Calculated properties

r2SCAN run on ZrY3O(211) slab in Pm-3m finished: work function = 3.24 eV